First-principles data

B3LYP-D4/C-PCM with no outer waters predicts that the [Fe(H<sub>2</sub>O)<sub>6</sub>]2+ cation in aqueous media (oct., mult. = 5) has a shortest Fe–O(aqua) bond length of 2.141 Å and a length of the longest iron–water bond of 2.157 Å.